Calculated properties

formula, space group, system, method, surface energy γ [J/m²]
ScPS, Cmcm, (010) surface, DFT (r2SCAN), 0.39
CeRu3C, Pm-3m, (221) surface, DFT (r2SCAN), 2.30